{"formula": "corundum (aluminum(III) oxide)", "case": "nearest-neighbor V_O–V_O pair, spin state with total moment 1 μB for defect charge +1 and 0 μB for defect charge 0", "xc": "HSE06", "remark": "such barriers missed their lab check, and real ones can be far lower", "classical barrier to electron trapping by the defect in charge state +1, from configuration-coordinate curves [eV]": 1.67, "activation barrier for capture of an electron at charge +1, Marcus model [eV]": 1.46, "classical activation energy for hole capture at charge 0, from the CC diagram [eV]": 2.11, "Marcus barrier height for hole trapping at the defect with charge 0 [eV]": 2.10}